Simulation summary

sapphire (Al2O3), tin substituting for aluminum (Sn_Al), charge 0, spin 1/2, about C3 symmetry, nucleus: O with 3 Al at 1.85 to 1.97 Å and 1 Sn at 2.21 Å, 2.21 Å from the atom with the most spin, mean of 3 alike | HSE06 (remark: this charge is never the stable one) | isotropic hyperfine interaction with the oxygen-17 nucleus -31.5 MHz | b(¹⁷O) in A∥ = a + 2b -5.45 MHz | ¹⁷O quadrupolar coupling constant C_Q 2.26 MHz | electric field gradient asymmetry parameter 0.71 | net spin within the atom's Voronoi cell 0.034 electrons | PAW-sphere s spin population of the atom 0.004 electrons
alpha-quartz SiO2, gallium–hydrogen defect pair (Ga_Si–H_i), charge +1, spin 1/2, about C1 symmetry, nucleus: O with 2 Si at 1.59 to 1.64 Å, 2.53 Å from the atom with the most spin | DD-PBE0 on HSE06 geometries (remark: HSE06, which gave the structure, may spread the hole too far) | isotropic hyperfine interaction with the oxygen-17 nucleus -13.3 MHz | b(¹⁷O) in A∥ = a + 2b -9.02 MHz | ¹⁷O quadrupolar coupling constant C_Q -5.20 MHz | net spin within the atom's Voronoi cell 0.045 electrons
monoclinic HfO2 in P21/c, W on Hf's site, charge +1, spin 1/2, about C1 symmetry, nucleus: O with 1 W at 2.05 Å and 3 Hf at 2.18 to 2.29 Å, 2.05 Å from the atom with the most spin | PBEsol on HSE06 geometries | isotropic hyperfine interaction with the oxygen-17 nucleus 1.18 MHz | b(¹⁷O) in A∥ = a + 2b -3.28 MHz | ¹⁷O quadrupolar coupling constant C_Q -2.16 MHz | net spin within the atom's Voronoi cell 0.028 electrons
wurtzite ZnO in P63mc, N on O's site next to a vacancy of Zn, charge -2, spin 1/2, about Cs symmetry, nucleus: O with 4 Zn at 1.95 to 2.03 Å, 3.06 Å from the atom with the most spin, mean of 2 alike | DD-PBE0 on HSE06 geometries | isotropic hyperfine interaction with the oxygen-17 nucleus -12.4 MHz | b(¹⁷O) in A∥ = a + 2b -3.26 MHz | ¹⁷O quadrupolar coupling constant C_Q 0.59 MHz | net spin within the atom's Voronoi cell 0.018 electrons